{"formula": "Bi3In5S12", "sg": "C2/m", "case": "native indium interstitial", "xc": "r2SCAN with HSE06 band edges", "remark": "further charges may be stable", "emission bandwidth at 300 K for hole capture by a center of charge +1 [eV]": 0.38}